Simulation summary

DFT (r2SCAN) predicts that ScRhGaAl4 [P4/mmm] has an optical absorption per unit volume of a small spherical particle in water between 400 and 700 nm of 13 μm²/μm³ and an optical absorption per unit volume of a small spherical particle in water between 700 and 1350 nm of 6.4 μm²/μm³. DFT (r2SCAN) gives AuGaU [P6_3/mmc, No. 194] a mean U Bader volume of 20.3 Å^3, a mean Au Bader volume of 22.9 Å^3 and a mean Ga Bader volume of 16.0 Å^3. r²SCAN+rVV10 gives Bi2CdU [P4/mmm, No. 123] an absolute local spin moment on U including SOC of 2.47 Bohr magnetons. DFT (r2SCAN) gives Cu2HgS4Si [I-42m, No. 121] a principal component of the electric field gradient at the copper site of -0.49 ×10²¹ V/m², a Cu quadrupolar asymmetry parameter ηQ of 0.00, an absolute value of the nuclear quadrupole coupling constant of copper of 2.60 MHz, a highest-frequency Cu NQR line of 1.30 MHz, a principal component of the electric field gradient at the silicon site of -0.55 ×10²¹ V/m² and a Si quadrupolar asymmetry parameter ηQ of 0.00. DFT (r2SCAN) predicts that FeNi7Rh2 [P-1, No. 2] has a 3d-projected electron count per Fe site in the occupied bands of 6.5, a DOS-weighted average of E − EF over occupied Fe 3d states of -3.54 eV, a 3d-projected electron count per Ni site in the occupied bands of 8.8, a DOS-weighted average of E − EF over occupied Ni 3d states of -2.26 eV, a 4d-projected electron count per Rh site in the occupied bands of 8.4 and a DOS-weighted average of E − EF over occupied Rh 4d states of -3.21 eV. r²SCAN+rVV10 gives PdRhTe4 [P2/m] a mean Pd Bader volume of 18.3 Å^3, a mean Rh Bader volume of 17.8 Å^3 and a mean Te Bader volume of 27.5 Å^3. r²SCAN+U predicts that NiO8RuSr4 [Cmmm, No. 65] has an absolute value of the nuclear quadrupole coupling constant of ruthenium of 4.23 MHz and a highest-frequency Ru NQR line of 1.24 MHz. hybrid DFT (HSE06) predicts that GdVO2(SeO3)2 [P21/m] has a computed VBM–CBM gap of 2.8 eV. DFT (r2SCAN) gives Au2Pd2Sc [C2/m, No. 12] an optical absorption per unit volume of a small spherical particle in water between 400 and 700 nm of 13 μm²/μm³ and an optical absorption per unit volume of a small spherical particle in water between 700 and 1350 nm of 6.9 μm²/μm³. DFT (r2SCAN) gives Ca3P2S8 [P-3m1, No. 164] a ∂Eg/∂p of -73.4 meV/GPa, a computed volumetric deformation potential of the energy gap of 3.16 eV, a computed hydrostatic deformation potential of the lowest direct gap (dE/d ln V) of 3.15 eV and a K of 43.1 GPa. DFT (r2SCAN) predicts that GaGe3Rh4Sr2 [P-4m2, No. 115] has an intraband plasma frequency of 4.05 eV, a root mean square (RMS) electron velocity on the Fermi surface of 5.11 ×10⁵ m/s, a figure of merit ρ0λ of 16.0 ×10⁻¹⁶ Ω m², a minimum plasma frequency of 2.94 eV, a max. plasma freq. of 4.51 eV and a ρλ along the most favorable axis of 12.8 ×10⁻¹⁶ Ω m². r²SCAN+rVV10 predicts that C12H10BiCl3N2 [P-1] has a 2p-projected electron count per N site in the occupied bands of 3.6, a N 2p-band center vs. VBM (occupied states) of -4.45 eV, a 1s-projected electron count per H site in the occupied bands of 0.7, a H 1s-band center vs. VBM (occupied states) of -5.75 eV, a 2p-projected electron count per C site in the occupied bands of 2.8 and a C 2p-band center vs. VBM (occupied states) of -4.84 eV.